Formula, Case, Method, Remark, pre-reaction adsorption energy (negative = favorable) [eV], Reaction energy from separated reactants to product [eV]
(110)-oriented silicon in which every top surface atom carries one H atom, "etch step (*Si)(*SiH)2SiH + HBr(g) → (*Si)(*SiH)SiHBr + *SiH2 (HBr breaking the Si-Si chain bond), simulation cell of 1.25 nm²", r2SCAN+rVV10, not checked against measurements, -0.15, 0.10